I3NdO9 in P21/c, interstitial oxygen (O_i), in equilibrium with the phases into which the crystal would decompose | r²SCAN with HSE06 band edges | formation energy (charge +2, Fermi level at VBM) -1.34 eV | formation energy (charge +1, Fermi level at VBM) 0.03 eV
CdCu2GeSe2Te2 in Fmm2, copper-site manganese (Mn_Cu), in the growth that favours it most | r²SCAN+rVV10 with HSE06 band edges (remark: further charges may be stable) | formation energy (charge +1, Fermi level at VBM) 0.30 eV